Simulation summary

[DFT-LDA] (110)-oriented NiCrN2 surface (I-42d), t_film = 4.5 Å (remark: doubtful: it includes the strain energy of another functional's geometry): E_surf = 2.0 J m⁻²
[r2SCAN meta-GGA] AuAgTa4 (P1): D(E) averaged from about 0.4 eV below to about 0.4 eV above EF = 0.770 states/eV per atom, mixing energy relative to Ta2Au and Ta2Ag in the C2/m structure = -2.009 meV atom⁻¹